1. periclase (magnesium oxide), P dopant on a Mg site (P_Mg), charge +3, no free-carrier scattering, 1e20 defects/cm³: HSE06 (partly with r²SCAN force constants) + T-matrix and Boltzmann transport (remark: the same calculation in r2SCAN missed its lab check on dopants that give free carriers; the defect's scattering is probably a little low) phonon thermal conductivity at 300 K with mean free paths limited to 20 nm by boundary scattering 16.1 W m⁻¹ K⁻¹, phonon thermal conductivity at 300 K with mean free paths limited to 100 nm by boundary scattering 25.1 W m⁻¹ K⁻¹, phonon thermal conductivity at 300 K with mean free paths limited to 1000 nm by boundary scattering 34.4 W m⁻¹ K⁻¹
2. alpha-alumina (space group R-3c, No. 167), Mo dopant on an Al site (Mo_Al), charge +3, no free-carrier scattering, 1e20 defects/cm³, averaged over directions: PBEsol (partly with r²SCAN force constants) + T-matrix and Boltzmann transport (remark: the same calculation in r2SCAN missed its lab check on dopants that give free carriers; may not be converged in the phonon mesh) κL (300 K, defect mass perturbation only) 29.5 W m⁻¹ K⁻¹